Simulation summary

DFT (r2SCAN) predicts that Al at the B position (AlB) in tetragonal B2 La2 N2 Ni1 Rh1 (P4̄m2, no. 115) (with 12.5% aluminum) has a density of states within about 0.4 eV of the Fermi energy of 0.306 states/eV per atom.

hybrid DFT (HSE06) gives the (110) facet of half-Heusler ZrIrAs (8.6 Å thick film) (remark: doubtful: it includes the strain energy of another functional's geometry) a surface formation energy of 1.9 J/m².

DFT (r2SCAN) predicts that the (010) facet of monoclinic Sc₂Co₂Si (scandium cobalt silicide) (C2/c, no. 15) (10.0 Å thick film) has a density of states within about 0.2 eV of the Fermi energy of 0.762 states/eV per atom.

SCAN predicts that a neutral Se interstitial in Cd4HgS2Se3 (Cm) (30-atom cell, from the pure elements) (remark: doubtful: it includes the strain energy of another functional's geometry) has a defect formation energy of 1.4 eV.

DFT (PBEsol) gives a thin (101̄0)-oriented layer of Y₃Rh₂Au₃ intermetallic (approximately 12 Å thick, indexed in the ordered unit cell, with Co on the outermost Rh sites) an average nearest-neighbour interatomic distance of 2.705 angstrom, a vertical distance between the top and bottom atoms of 10.57 angstrom and a distance from a substituted site to the nearest host atom in the film of 2.574 angstrom.

HSE03 gives a neutral O vacancy defect (VO) (3-fold site) in orthorhombic Fe3 O3 S2 Sr2 (Pbam, no. 55) (periodic cell with 40 atoms) a net spin magnetisation per cell of 46 Bohr magnetons and a max. atomic spin moment ms of 3.454 Bohr magnetons.

PET-OMat-S (machine-learned potential) predicts that monoclinic MnTiVS₄ (manganese titanium vanadium sulfide) (Cm, no. 8) has a bulk modulus B of 45 GPa.

TPSS gives tetragonal B2 N1 P1 (P4̄m2, no. 115) (remark: doubtful: it includes the strain energy of another functional's geometry) an E_form of -0.4 eV atom⁻¹.